rubidium chromium chloride Rb3Cr2Cl9 (P63/mmc), tungsten substituting for chromium (W_Cr), 1/4 substitution by r2SCAN+rVV10 (remark: doubtful) => total magnetic moment per cell 6 μ_B